DFT results

cyclo-CCHCHCHCHCH_ads at the Si/Ti-terminated Ti<sub>5</sub>Si<sub>3</sub>(0001) surface was studied in rev-vdW-DF2 (remark: the program warned about an electronic state), where its shortest C–Ti bond length between adsorbate and surface equals 2.20 angstrom and its maximum C–C bond distance in the adsorbate equals 1.44 angstrom.